## Cs2PbF2Cl2 [I4/mmm], (100) surface, 12.2 Å film
HSE06 results
mean distance to the nearest neighbour: 2.763 Å
distance between the film's outermost nuclei: 9.708 Å
shortest distance between two atoms: 2.267 Å

## Co5Pd [P4/mmm], (110) surface, 3.6 Å film
r2SCAN+SOC results
remark: doubtful: it includes the strain energy of another functional's geometry
surface energy: 2.2 J/m2

## AlCsSe2 [C2/c]
WC results
hole mass (harmonic mean over directions): 1.525 m_e

## In2MnZr2S6 [C2/m], Zn substituting for In, 1 in 6
r2SCAN+rVV10 results
remark: not the ground state; doubtful: it includes the strain energy of another functional's geometry
substitution energy: 1.1 eV

## MgZn4S4Te [R3m]
HISS results
computed smallest direct gap: 1.652 eV
hole mass (harmonic mean over directions): 0.327 m_e

## Ir5MoV4 [P4/mmm]
HSE06 results
density of states within about 0.2 eV of the Fermi level: 0.719 states/eV per atom

## NbCrTe5 [P21/m], (001) surface, 20.1 Å film
PBEsol results
magnetic moment: 0.4 μB/atom

## GaPd2Ca2 [C2/c], (100)-oriented surface, 9.5 Å thick film
PET-MAD-S 1.6 (machine-learned potential) results
surface energy: 0.9 J/m2

## Ti3Zr3Ge2Si [P-62m], (10-10)-oriented surface, 18.2 Å thick film
r2SCAN results
density of states within about 0.2 eV of the Fermi level: 0.732 states/eV per atom

## MoVTi2C4 [R3m], (11-20)-oriented surface, 6.0 Å thick film
r2SCAN results
surface energy: 3.2 J/m2

## CdIrAlSn [Cmc21]
r2SCAN results
formation energy: -0.3 eV/atom

## Al8LaCa3 [R3m], neutral calcium vacancy (next to 12 Al, 1 Ca and 3 La), 48-atom cell, chemical potentials of the pure elements
PET-OMat-S (machine-learned potential) results
formation energy: 1.9 eV